BaPbBiSbS6 (Cm, No. 8) by r²SCAN (remark: doubtful: it includes the strain energy of another functional's geometry) → excess enthalpy over a mechanical mixture of C2/m Ba2BiSbS6 and C2/m Pb2BiSbS6 -2.069 meV/atom